First-principles data

| formula | space group | case | theory | remark | result |
|---|---|---|---|---|---|
| Mg12RhIn3 | P4/mmm | Pb substituting for In (site 2 of 2), 1 in 6 | DFT-HSE06 | - | N(E) within ~0.4 eV of E$_F$ 0.365 states/eV per atom |
| 2H-silver | - | - | optB88-vdW | - | N(E) within ~0.4 eV of E$_F$ 0.277 states/eV per atom |
| PtRh$_2$Nb | P4/mmm, #123 | substitutional titanium on the niobium site (Ti$_\text{Nb}$), sublattice concentration 1/8 | r2SCAN+SOC | doubtful: it includes the strain energy of another functional's geometry | energy of substitution -0.81 eV |
| InAgMg$_2$S$_4$ | Cm, #8 | (010) slab, 8.1 Å thin film | r2SCAN+D4 | - | electron affinity 3.96 eV |
| InPdNi$_3$Gd | R3m, #160 | - | SevenNet-0 (machine-learned potential) | - | E$_{form}$ -0.45 eV per atom |
| MoW$_2$TaP$_4$ | P-6m2, #187 | substitutional sulfur on the phosphorus site (S$_\text{P}$) (next to 3 Ta and 3 W), sublattice concentration 1/16 | DFT-r2SCAN | - | energy of substitution 0.49 eV |
| La2Ir4ZnGe3 | P-4m2 | neutral H interstitial, 30-atom cell | vdW-DF-C09 | - | N(E) within ~0.4 eV of E$_F$ 0.524 states/eV per atom |
| Au2CuAgGe8P8 | P2 | - | DFT-HSE06 | - | N(E) within ~0.4 eV of E$_F$ 0.242 states/eV per atom |
| TiV2Si6 | C222 | neutral V vacancy, 36-atom cell | DFT-PBEsol | - | N(E) within ~0.4 eV of E$_F$ 0.390 states/eV per atom |
| Al$_7$Ni | Fm-3m, #225 | neutral nickel vacancy defect (Vac$_\text{Ni}$), aluminum-rich, 64 atoms/cell | DFT (LDA) | doubtful: it includes the strain energy of another functional's geometry | defect formation enthalpy ΔH$_f$ 0.48 eV |
| Ga$_4$BAs$_5$ | I-4, #82 | neutral arsenic vacancy defect (Vac$_\text{As}$) (next to 4 Ga), 40-atom supercell, referenced to the pure elements | mBEEF | doubtful: it includes the strain energy of another functional's geometry | defect formation enthalpy ΔH$_f$ 3.50 eV |
| Ga$_2$ZnPt$_2$ | - | film, in (100) orientation,, ca. 14 Å thick, in the ordered crystal's own setting, outermost Ga sites occupied by In | DFT-PBEsol | - | mean distance to the closest neighbouring atom 2.543 Å; thickness d from the bottommost to the topmost atom 13.23 Å; minimum distance d$_{min}$ from a substitution site to any atom in the rest of the slab 2.796 Å |
| inverse perovskite Ba$_3$GeO | Pnma, #62 | (100) slab, 11.3 Å thin film | DFT-PBEsol | - | electron affinity 1.76 eV |
| WNbB | Cmcm, #63 | (100) slab, 6.5 Å thin film | DFT-HSE06 | - | N(E) within ~0.2 eV of E$_F$ 0.519 states/eV per atom |
| HgBiAs | R3m | - | DFT-PBEsol | - | N(E) within ~0.2 eV of E$_F$ 0.331 states/eV per atom; mean carrier speed at the Fermi energy 7.782 10⁵ m/s; isotropic shear modulus μ (Hill approximation) 12.66 GPa; VRH Young's modulus 32.75 GPa; elastic stiffness constant C$_{11}$ 51.91 GPa; elastic stiffness constant C$_{12}$ 26.29 GPa |
| ZrCoSi | P21/m | As substituting for Si (next to 3 Co and 6 Zr), 1 in 12 | PET-OMAD-S (machine-learned potential) | - | energy of substitution -0.34 eV |
| In$_3$YTe$_4$ | R-3m, #166 | neutral indium vacancy defect (Vac$_\text{In}$) (site 1 of 2), cell size N$_{atoms}$ = 32 | DFT (LDA) | - | N(E) within ~0.4 eV of E$_F$ 0.341 states/eV per atom |
| half-Heusler HfRhAs | F-43m | neutral Rh interstitial, 24-atom cell, from the pure elements | vdW-DF-C09 | doubtful: it includes the strain energy of another functional's geometry | defect formation enthalpy ΔH$_f$ 1.76 eV |
| CuScCa$_2$O$_6$ | Fm-3m, #225 | - | SevenNet-0 (machine-learned potential) | - | E$_{form}$ -2.06 eV per atom |
| IrHf$_2$Si$_2$ | P4/mbm, #127 | (100) slab, 6.2 Å thin film | rev-vdW-DF2 | - | N(E) within ~0.2 eV of E$_F$ 0.632 states/eV per atom |
| Ir$_3$VCa$_2$ | P6$_3$/mmc, #194 | substitutional molybdenum on the vanadium site (Mo$_\text{V}$), sublattice concentration 1/6 | DFT-HSE06 | - | N(E) within ~0.4 eV of E$_F$ 0.469 states/eV per atom |
| Rh3Cu | R-3m | (10-10) surface, 7.7 Å film | vdW-DF-C09 | - | theoretical E$_g$ 0.00 eV |
| Al$_3$Ag$_2$ | R-3m, #166 | (0001) slab, 10.8 Å thin film | EAM (force field) | - | specific surface energy 1.06 J/m^2 |
| In3Al3SeSTe4 | Cm | - | rev-vdW-DF2 | - | E$_{form}$ -0.42 eV per atom |